Relaxed structures from a DFT study of interstitial O near the interface of Al2O3 on Al0.25Ga0.75N(0001)

They can include metastable forms and reference structures, such as a clean host or a free molecule. Learned potentials proposed many of the starting structures, and made any amorphous part.

A periodic cell (Al142Ga112H8N150O159, charge +1, net moment 1 μB), relaxed in HSE06:
571
Lattice="11.037 11.47 0 -11.92 11.47 0 -0.3357 -0.4538 23.5157" pbc="T T T"
N -8.439 12.365 0.017
N -6.353 14.655 0.047
N 2.522 4.005 0.12
N -0.535 4.798 0.115
N -3.639 5.516 0.06
N 0.794 10.1 0.064
N 2.076 15.468 0.123
N -0.979 16.265 0.116
N -4.082 16.964 0.072
N 0.355 21.564 0.066
N 0.346 1.688 0.205
N 4.704 6.297 0.212
N -4.564 8.605 0.184
N 6.919 8.596 0.195
N -7.539 9.344 0.249
N -0.094 13.158 0.217
N -3.206 13.87 0.153
N 8.266 13.87 0.156
N 4.263 17.791 0.185
N 1.732 7.088 0.288
N -1.442 7.852 0.325
N 3.946 9.343 0.269
N -2.373 10.927 0.327
N 9.105 10.925 0.337
N -5.395 11.642 0.32
N 6.072 11.653 0.349
N 1.285 18.555 0.282
N -1.885 19.315 0.333
Al 4.714 13.012 0.51
Ga 6.901 15.21 0.645
Ga 2.558 10.639 0.741
Al -6.757 12.935 0.727
Ga 1.732 13.65 0.735
Ga -9.745 13.656 0.723
Ga -4.582 15.188 0.684
Ga 3.859 15.976 0.73
Ga -1.012 3.011 0.751
Ga 1.216 5.259 0.803
Ga -1.91 6.009 0.798
Ga -4.948 6.78 0.768
Ga 0.351 8.358 0.848
Ga -8.919 10.635 0.756
Ga -0.535 11.343 0.807
Ga -1.46 14.48 0.752
Ga -7.608 15.939 0.768
Ga 0.766 16.73 0.8
Ga -2.357 17.47 0.808
Ga -5.386 18.229 0.779
Al 3.035 19.064 0.836
Ga -0.966 22.813 0.804
Al 3.483 7.581 0.855
Ga -2.819 9.099 0.893
Ga 8.664 9.092 0.906
Al -5.822 9.846 0.857
Al 5.666 9.831 0.883
Al -3.648 12.191 0.879
Al 7.835 12.191 0.897
Ga -0.092 19.827 0.852
N 4.429 13.286 2.354
N -0.976 2.968 2.709
N 4.302 4.492 2.73
N -4.963 6.806 2.73
N 3.394 7.57 2.746
N -5.826 9.894 2.746
N -8.93 10.679 2.72
N 2.522 10.673 2.721
N -6.76 12.866 2.675
N -9.776 13.646 2.702
N 1.63 13.644 2.742
N -1.441 14.445 2.71
N -4.539 15.182 2.687
N 6.963 15.207 2.665
N 3.825 16.057 2.701
N -5.397 18.222 2.736
N 2.939 19.063 2.727
N -0.95 22.839 2.749
N 1.231 5.306 2.759
N -1.867 6.017 2.758
N 0.383 8.305 2.793
N -2.762 9.088 2.813
N 8.734 9.077 2.828
N 5.705 9.787 2.771
N -0.555 11.367 2.756
N -3.692 12.148 2.76
N 7.848 12.125 2.783
N 0.78 16.778 2.759
N -2.317 17.478 2.767
N -0.052 19.779 2.796
Ga 2.539 3.979 3.345
Ga -3.64 5.523 3.344
Ga -7.618 9.385 3.345
Ga 3.872 9.379 3.349
Al -5.431 11.655 3.337
N 4.766 12.341 3.29
Al -8.486 12.408 3.337
Al 2.908 12.404 3.329
Ga -6.297 14.664 3.319
Ga 5.191 14.859 3.279
Ga 2.085 15.455 3.327
Ga 4.292 17.816 3.346
Ga 0.363 1.701 3.355
Ga -0.534 4.747 3.376
Ga 4.744 6.279 3.354
Al 1.676 7.046 3.373
Ga -1.418 7.807 3.377
Ga 6.986 8.488 3.42
Ga -4.533 8.586 3.4
Ga 0.78 10.108 3.387
Ga -2.337 10.884 3.391
Ga 9.225 10.863 3.405
Ga -0.141 13.168 3.357
Ga -3.212 13.938 3.354
Ga 8.288 13.939 3.36
Ga -0.984 16.213 3.381
Ga -4.089 16.942 3.36
Al 1.234 18.519 3.37
Ga -1.843 19.261 3.387
Ga 0.38 21.582 3.398
Al 6.295 11.403 3.501
N -5.406 11.645 5.24
N 5.187 14.665 5.228
N 0.311 1.716 5.316
N -2.697 2.462 5.32
N 2.538 3.977 5.299
N -0.555 4.704 5.338
N -3.675 5.533 5.301
N -6.689 6.306 5.306
N 4.792 6.316 5.315
N 1.661 7.038 5.274
N -1.45 7.833 5.331
N -7.639 9.383 5.298
N 3.842 9.41 5.308
N -10.642 10.116 5.345
N 0.817 10.13 5.34
N -2.317 10.831 5.346
O 2.863 12.341 5.299
N -8.52 12.365 5.256
N -0.154 13.179 5.323
N -3.15 13.935 5.316
N -6.284 14.682 5.281
N 2.103 15.426 5.29
N -0.993 16.164 5.345
N -4.107 16.995 5.317
N 1.227 18.496 5.272
N -1.876 19.292 5.34
N 7.006 8.525 5.374
N -4.496 8.555 5.353
N 9.206 10.816 5.359
N 6.179 11.554 5.368
Ga 2.096 2.192 5.947
Al -0.969 2.956 5.949
Ga -4.056 3.727 5.911
Ga 4.313 4.503 5.893
Ga 1.22 5.251 5.95
Ga -1.877 6.02 5.919
Al -4.952 6.801 5.905
Al 6.535 6.777 5.924
Ga -8.051 7.582 5.918
Ga 3.424 7.577 5.916
Ga 0.337 8.317 5.936
Al -2.752 9.077 5.93
Al 8.75 9.065 5.948
Ga -5.849 9.865 5.913
Al -8.922 10.629 5.927
Al 2.522 10.585 5.949
Ga -3.646 12.142 5.928
Ga -6.75 12.897 5.901
Ga 4.854 12.874 5.857
Ga -4.515 15.191 5.923
Ga 3.871 15.974 5.89
Ga 0.773 16.729 5.95
Ga -2.317 17.485 5.928
Ga -0.089 19.791 5.941
Ga -0.062 -0.09 5.975
Ga 5.647 9.795 5.977
Ga -0.554 11.374 5.972
Ga 7.923 12.132 5.988
Ga 1.553 13.728 5.994
Al -1.444 14.425 5.955
N 4.268 4.493 7.834
N -4.946 6.798 7.792
N 6.536 6.794 7.809
N -2.727 9.092 7.825
N 8.758 9.091 7.842
N -8.908 10.603 7.827
N 2.566 10.606 7.825
N 4.714 12.898 7.797
N 3.829 15.954 7.823
N -0.048 -0.057 7.93
N 2.058 2.225 7.924
N -0.978 2.901 7.859
N -4.046 3.687 7.859
N 1.25 5.224 7.925
N -1.864 6.005 7.859
N -8.044 7.616 7.868
N 3.43 7.62 7.868
N 0.347 8.313 7.884
N 5.586 9.847 7.902
N -5.892 9.871 7.86
N -0.502 11.413 7.925
N -3.638 12.169 7.886
N 7.864 12.169 7.925
N -6.761 12.912 7.853
N 1.613 13.692 7.928
N -1.424 14.368 7.863
N -4.484 15.162 7.875
N 0.812 16.688 7.923
N -2.3 17.474 7.869
N -0.089 19.779 7.889
Ga -6.718 6.294 8.413
Ga 4.757 6.292 8.421
Ga -4.519 8.612 8.437
Ga -6.296 14.701 8.443
Ga 5.184 14.693 8.431
Al 0.334 1.686 8.55
Al -2.722 2.449 8.474
Al 2.572 3.967 8.481
Ga -0.57 4.715 8.506
Ga -3.64 5.516 8.466
Ga 1.677 7.048 8.509
Ga -1.424 7.787 8.505
Ga 6.975 8.596 8.465
Al -7.619 9.374 8.47
Al 3.853 9.365 8.487
Ga -10.66 10.087 8.545
Ga 0.799 10.087 8.546
Ga -2.292 10.877 8.505
Ga 9.213 10.871 8.527
Ga 6.067 11.646 8.499
Ga -5.423 11.658 8.504
Ga -8.524 12.388 8.513
Ga 2.959 12.386 8.51
Al -3.176 13.911 8.466
Al 2.133 15.443 8.489
Ga -1.013 16.182 8.512
Ga -4.076 16.981 8.478
Ga 1.241 18.519 8.511
Ga -1.855 19.253 8.516
Al -0.126 13.149 8.56
N -6.707 6.27 10.33
N 4.77 6.276 10.339
N -3.142 13.934 10.347
N -2.7 2.471 10.351
N 2.653 3.977 10.391
N -3.669 5.53 10.412
N -1.416 7.754 10.45
N -4.539 8.692 10.37
N 6.945 8.691 10.391
N -7.622 9.408 10.365
N 3.849 9.41 10.374
N -2.264 10.877 10.447
N -6.316 14.737 10.377
N 5.161 14.729 10.362
N 2.212 15.445 10.39
N -4.106 17 10.424
N 0.305 1.679 10.498
N -0.602 4.696 10.474
N 1.694 7.025 10.48
N -10.624 10.038 10.507
N 0.851 10.04 10.503
N 9.221 10.877 10.466
N -5.459 11.672 10.464
N 6.016 11.674 10.455
N -8.552 12.358 10.481
N 2.928 12.36 10.47
N -0.137 13.147 10.5
N -1.041 16.163 10.479
N 1.256 18.493 10.481
N -1.853 19.223 10.46
Ga -4.075 3.712 10.919
Ga 1.235 5.196 10.892
Ga -4.516 15.179 10.921
Ga 0.794 16.667 10.897
Al -1.018 2.931 11.048
Al 4.384 4.558 10.99
Ga -4.973 6.862 10.959
Ga 6.505 6.857 10.974
Ga -7.979 7.592 10.971
Ga 3.495 7.591 10.979
Ga -2.731 9.101 11.001
Ga 8.754 9.1 11.016
Al -5.883 9.903 10.987
Al 5.595 9.903 10.99
Ga -6.797 12.981 11.03
Ga 4.684 12.978 11.033
Al -1.464 14.399 11.05
Al 3.945 16.025 10.986
Ga 2.087 2.228 11.07
Ga 0.339 8.248 11.148
Al -8.921 10.598 11.114
Al 2.552 10.598 11.114
Ga -3.64 12.152 11.061
Ga 7.841 12.155 11.058
Ga 1.643 13.697 11.073
Ga -1.94 6.005 11.171
Ga -11.971 11.283 11.194
Ga -0.504 11.279 11.189
Ga -2.38 17.476 11.181
Ga -0.096 19.721 11.153
H -3.598 12.172 12.599
H 7.852 12.179 12.598
O 1.157 4.989 12.719
O -4.869 7.345 12.721
O 6.608 7.344 12.734
O -6.141 9.903 12.726
O 5.335 9.909 12.729
O 6.89 14.832 12.748
O 4.3 16.226 12.748
O 0.72 16.459 12.723
O -7.591 7.474 12.77
O 3.886 7.479 12.777
O -2.401 8.954 12.819
O -7.184 13.494 12.845
O 4.294 13.491 12.842
O -4.584 14.83 12.75
O -7.178 16.231 12.753
O -2.839 20.423 12.833
O -1.073 2.976 12.87
O -8.881 10.786 12.909
O 2.594 10.792 12.905
O -1.515 14.446 12.872
O 1.877 2.429 12.99
O -2.471 6.108 13.002
O 0.242 7.87 13.045
O -0.237 10.724 12.989
O 1.437 13.898 12.989
O -2.911 17.578 13.012
O -0.675 22.195 12.995
O -0.197 19.34 13.052
Al -3.312 7.644 13.557
Al 5.251 14.849 13.631
Al -6.228 14.851 13.629
Al -3.753 19.113 13.568
Al 0.511 3.563 13.67
Al -6.147 8.29 13.693
Al 5.331 8.295 13.699
Al 0.067 15.036 13.673
Al -2.723 2.848 13.751
Al 4.003 6.038 13.801
Al 0.842 6.369 13.786
Al -7.307 10.731 13.832
Al 4.168 10.737 13.836
Al -3.165 14.319 13.755
Al 3.561 17.506 13.796
Al 0.401 17.839 13.791
Al -0.897 9.189 13.948
Al -8.595 13.631 13.985
Al 2.883 13.63 13.987
Al -1.334 20.661 13.955
Al -10.334 11.152 14.196
Al 1.142 11.151 14.191
O -0.361 5.351 14.594
O 2.417 6.165 14.647
O -3.225 12.746 14.62
O 8.256 12.746 14.62
O -0.802 16.816 14.595
O 1.978 17.638 14.647
O -4.503 8.56 14.749
Al -2.141 5.702 14.791
O 6.975 8.563 14.757
O -6.372 11.871 14.812
O 5.11 11.874 14.814
O -7.764 14.996 14.847
O 3.717 14.994 14.846
Al -2.582 17.172 14.802
O -6.364 6.776 14.911
O 5.11 6.781 14.919
O -7.226 9.303 14.864
O 4.252 9.308 14.867
O -2.45 3.955 15.048
O -1.875 7.599 14.981
O -8.817 12.157 14.994
O 2.666 12.152 14.992
O -2.317 19.067 14.992
O 0.446 0.797 15.071
O 0.75 9.642 15.118
O -1.995 10.194 15.112
O 9.486 10.194 15.12
O 0.004 12.267 15.066
O -5.22 14.381 15.082
O 6.26 14.381 15.083
O -2.892 15.423 15.055
O 0.308 21.115 15.126
Al -1.748 11.916 15.259
Al 9.732 11.916 15.263
O 0.847 3.351 15.402
Al -4.87 12.553 15.432
Al 6.612 12.553 15.435
O 0.41 14.82 15.402
O -3.947 5.854 15.527
O -4.391 17.323 15.535
Al -3.466 9.543 15.836
Al 8.016 9.542 15.842
Al -4.96 7.239 16.006
Al 6.518 7.24 16.011
Al -3.971 4.141 16.181
Al -4.416 15.609 16.184
Al -0.112 4.741 16.328
Al -0.553 16.213 16.331
Al 2.365 6.346 16.417
O -4.203 11.01 16.403
O 7.28 11.011 16.407
Al -7.402 12.224 16.351
Al 4.082 12.223 16.354
Al 1.924 17.82 16.417
Al 0.552 1.931 16.559
Al -7.445 9.032 16.553
Al 4.036 9.027 16.555
Al 0.11 13.402 16.555
Al -7.564 15.327 16.59
Al 3.918 15.328 16.591
O -8.958 8.101 16.73
O 2.522 8.097 16.724
O -1.165 1.288 16.781
O -1.724 5.691 16.815
Al 0.993 9.098 16.766
O -1.607 12.762 16.775
O -2.166 17.16 16.82
Al 0.549 20.574 16.775
O 0.748 6.143 16.862
Al -1.829 7.471 16.9
O 0.307 17.617 16.859
Al -2.271 18.94 16.912
O -3.485 8.173 16.973
O -5.765 12.804 17.029
O 5.717 12.804 17.033
O -3.927 19.644 16.982
O -8.101 13.734 17.136
O 3.381 13.733 17.134
O 5.316 7.949 17.226
O -6.164 7.952 17.218
O -5.987 15.886 17.231
O 5.494 15.896 17.228
O 3.273 5.112 17.291
O -0.669 8.772 17.293
O -7.528 10.663 17.295
O 3.957 10.659 17.296
O 2.83 16.581 17.288
O -1.113 20.245 17.305
O -0.203 3.415 17.555
O -0.646 14.886 17.554
O -2.983 3.705 17.664
O -3.429 15.177 17.671
Al -4.755 11.756 17.924
Al 6.727 11.755 17.929
Al -1.866 2.386 17.953
O -10.411 12.805 18.005
O 1.073 12.803 17.996
Al -2.308 13.858 17.95
O -9.919 9.806 18.362
O 1.564 9.8 18.353
Al -2.391 5.248 18.549
O -3.432 12.575 18.643
O 8.048 12.574 18.65
Al -2.841 16.716 18.561
Al -8.664 13.708 18.81
Al 2.806 13.706 18.806
O -1.747 7.119 18.857
Al -6.418 7.6 18.94
Al 5.064 7.588 18.946
O -2.196 18.58 18.863
Al -1.205 9.206 18.964
Al 5.447 16.044 19.049
Al -1.643 20.686 18.976
O -5.581 10.712 19.084
O 5.901 10.709 19.088
Al -10.402 11.388 19.102
Al 1.066 11.379 19.081
Al -6.036 16.02 19.05
O 2.102 3.597 19.221
Al 2.924 5.225 19.245
O -2.799 10.017 19.223
O 8.681 10.019 19.233
Al -7.401 10.578 19.21
Al 4.082 10.568 19.207
O -0.645 10.924 19.151
O 1.654 15.069 19.212
Al 2.479 16.694 19.237
O -1.079 22.399 19.184
Al 0.274 3.366 19.337
O 4.646 5.926 19.306
O -7.744 8.742 19.262
O 3.737 8.733 19.264
Al -0.172 14.837 19.337
O 4.195 17.409 19.298
O 1.68 6.569 19.358
O 1.235 18.037 19.358
O -0.929 2.068 19.485
O -0.837 4.846 19.502
Al 1.94 8.371 19.528
O -8.53 12 19.471
O 2.949 11.992 19.465
O -1.367 13.533 19.479
O -7.141 14.672 19.532
O 4.336 14.689 19.517
O -1.283 16.313 19.507
Al 1.496 19.841 19.527
O -3.942 5.137 19.559
Al -2.079 11.862 19.56
Al 9.401 11.866 19.57
O -4.398 16.592 19.578
Al -0.186 6.578 19.694
Al -4.378 9.614 19.727
Al 7.102 9.611 19.736
Al -0.632 18.047 19.698
O -4.993 8.024 19.807
O 6.482 8.022 19.821
O 0.113 8.436 19.958
O -0.333 19.903 19.962
O -10.344 11.127 21.02
O 1.118 11.118 20.99
O 0.538 3.529 21.221
O 3.035 5.046 21.178
O -7.503 10.541 21.189
O 3.972 10.534 21.186
O -5.219 13.478 21.227
O 6.26 13.486 21.209
O 0.095 14.999 21.221
O 2.6 16.508 21.173
O -9.438 8.592 21.346
O -2.638 12.002 21.288
O 8.837 12.001 21.296
O 2.041 8.593 21.352
O -8.523 13.677 21.429
O 2.945 13.676 21.397
Al -6.708 14.332 21.413
Al 4.776 14.365 21.373
O -6.14 16.155 21.431
O 5.356 16.191 21.378
O -2.557 3.773 21.478
Al -3.889 5.065 21.491
O -0.673 6.292 21.459
O -4.257 9.686 21.497
O 7.218 9.683 21.509
Al 2.711 11.847 21.493
Al -8.747 11.851 21.545
O -2.998 15.238 21.479
Al -4.342 16.516 21.513
O -1.116 17.759 21.462
O -3.467 6.859 21.602
O -6.665 7.578 21.593
O 4.811 7.564 21.613
O -1.464 9.203 21.628
Al 0.461 9.519 21.621
O -3.915 18.314 21.614
O -1.909 20.668 21.635
Al 0.025 20.99 21.628
Al 2.232 3.56 21.748
Al -0.896 4.468 21.707
Al 1.788 15.024 21.743
Al -1.341 15.936 21.708
Al -4.864 8.003 21.751
Al 6.613 7.994 21.762
Al -3.601 13.51 21.77
Al 7.875 13.513 21.765
Al 4.021 17.303 21.829
Al 4.457 5.817 21.857
Al -7.818 8.936 21.898
Al 3.662 8.931 21.909
Al -1.857 7.467 22.013
Al -2.742 10.4 22.021
Al 8.736 10.397 22.029
Al -2.304 18.93 22.02
H 0.006 1.214 22.702
H -0.431 12.684 22.713
H 1.372 6.658 22.784
H 5.808 11.119 22.843
H -5.703 11.169 22.811
H 0.916 18.124 22.778
N 4.792 14.284 23.447
N 2.681 11.91 23.472
